Simulation summary

[TM] Nb3B4 in C2/m, Cd substituting for Nb (7-fold site), 1 in 15 (remark: doubtful: it includes the strain energy of another functional's geometry): substitution energy = 3.86 eV
[DFT (PBEsol)] tetragonal MgCdTaPd9 in I4/mmm: density of states within about 0.4 eV of the Fermi level = 0.711 states/eV per atom, energy of mixing from Mg2TaPd9 and Cd2TaPd9 in the P4/mmm structure = 1.862 meV/atom